Calculated properties

Task: estimate the ωB97M-V/SMD//B3LYP-D4 result for aqueous Si–N cleavage of the SiF3-N(SiH3)2 cluster model of SiN_x with water as the reactant and HF as the promoter (extra explicit waters: 3, etchant: 1 M, mechanism: associative) (remark: this method missed its lab check; a structure keeps a stray imaginary mode).
Answer: G(INT3, adduct) − G(separated reactants) at 25 °C -32.1 kJ/mol

Task: estimate the DFT (PBEsol) result for cluster of 6 W atoms on Cu(100) (adsorbed without reacting with the surface) (remark: the same calculation in r2SCAN+rVV10 missed its lab check; rests on an intact structure that is metastable against reacting with the surface).
Answer: energy of the heaped or upright form less the flat-lying form 0.22 eV